Simulation summary

Sr2IrBiO6 [P-1]
functional: HSE
remark: not the ground state; doubtful
volume: 14.3 Å³ per atom

La3GeSe2 [C2/m], Si_Ge center, 1 of 5 replaced
functional: r2SCAN+SOC
density of states within about 0.4 eV of the Fermi level: 0.351 states/eV per atom

Ag2CuAl [P4mm], Ga_Al center, 1 of 8 replaced
functional: HSE
density of states within about 0.4 eV of the Fermi level: 0.218 states/eV per atom

BaCaAu10 [Pmmm], V_Au× center (site 1 of 5), calculated in a cell of 24 atoms
functional: mBEEF
density of states within about 0.4 eV of the Fermi level: 0.322 states/eV per atom

ScZrGa4 [Imm2]
functional: PET-OMAD-S (machine-learned potential)
formation energy: -0.62 eV per atom

GeSi7 [C2/m], V_Si× center (site 1 of 7), calculated in a cell of 48 atoms
functional: GGA-PBEsol
mean outward shift of the defect site's first shell of neighbours: -0.474 Å
largest shift of a host atom: 1.067 Å

Rb2WBr6 (111) [Fm-3m], d_slab = 11.9 Å
functional: optB88-vdW
remark: doubtful: it includes the strain energy of another functional's geometry
surface energy: 0.21 J/m²

PbSO [P213]
functional: r²SCAN
remark: doubtful: the cell and its end members may not have kept one structure
energy of mixing from PbO2 and PbS2 in the Pa-3 structure: 281.0 meV/atom

PbCdBr2I2 [C2/m], Br_I× center, 36-atom cell, chemical potentials of the pure elements
functional: MACE-MPA-0+D3(BJ) (machine-learned potential)
formation energy: -0.33 eV

MgPd3Cu2 (10-10) [P-3m1], d_slab = 14.7 Å
functional: r2SCAN+SOC
work function: 4.56 eV

Ti2AlC [R3m], (11-20) surface, 9.1 Å film
functional: r²SCAN
work function: 2.99 eV

wurtzite cadmium telluride [P63mc], Hg_Cd center, 1 of 18 replaced
functional: GGA-PBEsol
substitution energy: 0.51 eV